Computed values

r2SCAN meta-GGA gives wurtzite ZnO with Ca on 25% of the cation sites ((0001) film at +2% biaxial strain, one quasi-random Zn36Ca12O48 cell) (remark: not checked against measurements) a kt2 (electromechanical coupling) of 22.3 %.

r2SCAN meta-GGA gives GaN (wurtzite), Cr content 8.33% of cation sites (fully relaxed Ga44Cr4N48 supercell, one special quasi-random structure) (remark: not checked against measurements; the gap is narrow, which makes responses unsure) a kt2 (electromechanical coupling) of 1.5 %.